Compound, Space group, Theory, Result
SrNi2In, R3m, r2SCAN, plasma frequency 3.39 eV; rms Fermi velocity 4.14 ×10⁵ m/s; resistivity times mean free path 21.6 ×10⁻¹⁶ Ω m²; lowest plasma frequency 2.26 eV; highest plasma frequency 3.83 eV; resistivity times mean free path along best axis 17.9 ×10⁻¹⁶ Ω m²
tetragonal Be2LiNa2H7, "P-421m, No. 113", r2SCAN, bulk over shear modulus 1.53; longitudinal sound speed 6.97 km/s; transverse sound speed 4.12 km/s; mean sound speed 4.56 km/s; Debye temperature 628 K; minimum lattice thermal conductivity 1.8 W/(m K)
trigonal Ag2PtMg3, "P-3m1, No. 164", r2SCAN, formation energy -0.45 eV/atom
cubic InRuNiSc, "F-43m, No. 216", r2SCAN, wavelength (dip in reflectance) 600 nm; reflectance (dip in reflectance) 45 %